DFT results

| Crystal | Space group | System | Functional | Remark | ¹¹⁵In isotropic hyperfine constant [MHz] | ¹¹⁵In dipolar hyperfine coupling T (A∥ = A_iso + 2T) [MHz] |
|---|---|---|---|---|---|---|
| bixbyite indium oxide | Ia-3, No. 206 | (N_O + Al_In) complex, charge 0, spin 1/2, on the In site with 6 O at a mean 2.18 Å, about C1 symmetry, nucleus: In with 5 O at 2.14 to 2.29 Å and 1 N at 2.22 Å, 2.22 Å from the atom with the most spin | DD-PBE0 on HSE06 geometries | the isotropic part lacks core polarization | -176 | -3.41 |